Simulation summary

According to hybrid DFT (HSE06), a magnesium-on-silicon substitution (Mg(Si)) in beta-silicon nitride (charge -1, spin 1/2, about Cs symmetry, nucleus: N with 3 Si at 1.74 to 1.77 Å, 2.85 Å from the atom with the most spin, mean of 2 alike) has a nitrogen-14 hyperfine interaction tensor eigenvalue closest to zero of 1.06 MHz, a ¹⁴N principal hyperfine coupling constant (middle by magnitude) of 1.07 MHz, a ¹⁴N HFC tensor principal value of greatest magnitude of 15.0 MHz and a core spin-polarisation contribution to the ¹⁴N Fermi contact term of -4.49 MHz.
At the hybrid DFT (HSE06) level, a gallium-site vacancy neighboring an iron-on-gallium substitution (V(Ga)–Fe(Ga)) in alpha-gallium nitride (charge -3, spin 5/2, about C1 symmetry, nucleus: N with 1 Fe at 1.83 Å and 2 Ga at 1.85 to 1.86 Å, 1.83 Å from the atom with the most spin) shows a nitrogen-14 hyperfine interaction tensor eigenvalue closest to zero of 4.22 MHz, a ¹⁴N principal hyperfine coupling constant (middle by magnitude) of 6.76 MHz, a ¹⁴N HFC tensor principal value of greatest magnitude of 9.75 MHz and a core spin-polarisation contribution to the ¹⁴N Fermi contact term of -3.36 MHz.